Computed values

[vdW-DF2] AlB2 (space group P6/mmm, #191), O replacing B, 2.08% O: density of states within about 0.4 eV of the Fermi level = 0.122 states/eV per atom
[r2SCAN+SOC] NaInGe (space group F-43m, #216), Hg replacing Na, 1 in 8: substitution energy = 1.46 eV
[DFT-r2SCAN] Ba3Ge4 (space group Cmmm), neutral Ge interstitial, 28-atom cell, Ba-rich (remark: doubtful: it includes the strain energy of another functional's geometry): formation energy = 2.31 eV
[DFT-PBEsol] ReTe2, film, in (001) orientation,, about 13 Å thick, with S for the outermost Te: work function = 4.97 eV
[DFT-HSE06] andalusite (Al2SiO5), H replacing O (site 4 of 4), 1 in 20: substitution energy = 7.47 eV
[DFT-PBEsol] CoPd2Al3 (space group P4/mmm, #123): lattice constant a = 2.903 Å, lattice constant c = 9.371 Å, density = 7.415 g/cm³, mean distance to the nearest neighbour = 2.553 Å, shortest distance between two atoms = 2.472 Å
[SevenNet-l3i5+D3(BJ) (machine-learned potential)] Cd3HgSe4 (space group Pm, #6), neutral Hg vacancy, 32-atom cell, from the pure elements: formation energy = 1.68 eV
[rVV10] Mo2V2S7Te (space group P3m1, #156), neutral S vacancy (site 6 of 7), 36-atom cell, from the pure elements: formation energy = 1.32 eV
[SevenNet-0 (machine-learned potential)] ScRh4 (space group C2/m, #12), La replacing Sc, 1 in 6: substitution energy = 1.28 eV
[DFT-r2SCAN] Ca2Pd3AuSi4 (space group P-4m2, #115), Cd replacing Au, 1 in 4: density of states within about 0.4 eV of the Fermi level = 0.428 states/eV per atom
[DFT-HSE06] LaLu2TaO7 (space group Cmcm, #63), Ti replacing Ta, 1 in 4: theoretical widest gap near the Fermi level = 4.385 eV, theoretical gap between filled and empty levels = 0.000 eV, net spin moment of the cell = 1 μB, largest spin moment on one atom = 0.149 μB
[BEEF-vdW] NbPtSi (space group Pnma, #62), (0 1 0) surface, 9.5 Å film (remark: doubtful: it includes the strain energy of another functional's geometry): surface energy = 2.38 J/m²
[BEEF-vdW] Mg11AuZn2Ga2 (space group P1, #1), close pair (remark: doubtful: it includes the strain energy of another functional's geometry): interaction energy of the pair (negative for attraction) = -0.145 eV
[r2SCAN-L] HfZr15S8 (space group P3m1, #156): density of states within about 0.4 eV of the Fermi level = 0.517 states/eV per atom
[r2SCAN+rVV10] KAg2FeV2O8 (space group P-3, #147), neutral vanadium antisite on the Ag site, 42-atom cell, from the pure elements (remark: not the ground state; doubtful: it includes the strain energy of another functional's geometry): formation energy = -2.58 eV
[DD-RSH-CAM] Y2C3N6 (space group C2/m, #12), Cl replacing N (site 3 of 3), 8.33% Cl: theoretical widest gap near the Fermi level = 5.461 eV, theoretical gap between filled and empty levels = 5.461 eV
[DFT-r2SCAN] Ga2AlBAs4 (space group R3m, #160), (11-20) surface, 5.8 Å film: electron affinity = 4.48 eV
[DFT-r2SCAN] ZrAuGa (space group P6_3mc, #186), (11-20) surface, 6.5 Å film: surface energy = 1.83 J/m²
[HISS] SrMg2As2 (space group P-3m1, #164), (10-11) surface, 13.5 Å film (remark: doubtful: it includes the strain energy of another functional's geometry): surface energy = 0.54 J/m²
[DFT-PBEsol] Rh5Co (space group P-3m1, #164), (10-10) surface, 6.9 Å film: work function = 4.90 eV
[SevenNet-0 (machine-learned potential)] Pt4Ni3Sn (space group I4/mmm): volume = 14.6 Å³ per atom
[DFT-r2SCAN] Fe7Pt6 (space group R-3m), (10-11) surface, 8.1 Å film: density of states within about 0.2 eV of the Fermi level = 0.678 states/eV per atom, spin polarisation near the Fermi level = -55.55 %, largest spin moment on one atom = 3.293 μB
[DFT-PBEsol] Ti3MoIr2 (space group Cmmm, #65), (0 1 0) surface, 13.1 Å film: density of states within about 0.2 eV of the Fermi level = 0.789 states/eV per atom
[DFT-PBEsol] SrRuGe3 (space group P6_3/mmc, #194), (10-10) surface, 10.6 Å film: work function = 3.65 eV
[BEEF-vdW] NiSn4 (space group Ccce, #68): density of states within about 0.4 eV of the Fermi level = 0.452 states/eV per atom
[r2SCAN-L] Ti2Ni2GeSi (space group Pmc21), (010) surface, 21.1 Å film (remark: doubtful: it includes the strain energy of another functional's geometry): surface energy = 2.26 J/m²
[SG4] HgTeCl, neutral Cl vacancy in a sheet, 36-atom cell (remark: doubtful): work function = 4.02 eV
[WC] Cs3RhF6 (space group R-3), K substituting for Cs (site 1 of 2), 1 in 9 (remark: doubtful: it includes the strain energy of another functional's geometry): substitution energy = -0.21 eV
[DFT-HSE06] B4PAs2Sb (space group Pmm2, #25), neutral P vacancy, 32-atom cell (remark: doubtful): net spin moment of the cell = 0.000 μB, largest spin moment on one atom = 0.000 μB
[rVV10] W2Sn2Te3S5 (space group P1, #1) (remark: doubtful: the cells may differ in a second way, such as a distortion that only some of them made, so their differences needn't come from the stated change): density = 6.142 g/cm³
[HISS] Rb2NiS2 (space group Immm, #71), (0 1 0) surface, 10.7 Å film: ionization energy = 4.73 eV
[DFT-PBEsol] VMnGa (space group I4mm, #107), (1 0 0) surface, 11.8 Å film (remark: doubtful): surface energy = 2.52 J/m²